Calculated properties

Compound; Space group; Case; Method; Remark; Magnetic moment per atom [μB/atom]
Mn-Fe-Co compound MnFe2Co3; P2/m; -; rVV10+SOC; -; 0.7
CoMn; Pm-3m; -; HSE06 hybrid DFT; -; 2.9
Co4N; Pm-3m; -1.5% biaxial strain in the (111) plane; r2SCAN meta-GGA; -; 1.3
BaCo2F6; P-31m; +2.4% uniaxial strain along [11-20]; AM05+U; -; 0.7
Co2NiMgN (cobalt nickel magnesium nitride); P4/mmm; -; DFT-LDA; -; 0.3
CoMn3Ni4; P4/mmm; +2.4% uniaxial strain along [110], other dimensions held; OFR2; not the ground state; 1.2
MnFe2ZnN (manganese iron zinc nitride); P4/mmm; +1% (110) biaxial strain; PBEsol+SOC; -; 1.4
LaBiRuAlO6; R3; -; TM; -; 0.1
NbMn4Al; F-43m; -; HSE06 hybrid DFT; -; 2.3
La-Co-Ni-Cu compound La2Co5NiCu4; Cmmm; -; WC; -; 0.5
Ta-V-Mn-Ga compound TaVMn4Ga2; I4/mmm; -; r2SCAN meta-GGA; doubtful; 1.0
Ba2Co3IrAs4 (barium cobalt iridium arsenide); C222; -; PBEsol+SOC; -; 0.1
HfFe5S6 (hafnium iron sulfide); P-31m; -; AM05; not the ground state; 0.5
paramontroseite VO2; -; [001], [100] shear strain component = +1.8%; r2SCAN meta-GGA; -; 0.3
CuSiO3; Pmma; +3% uniaxial strain parallel to [010]; r2SCAN+rVV10; not the ground state; 0.2
Ca4CoCuAg2N2; I4/mmm; -; optB88-vdW+SOC; -; 0.1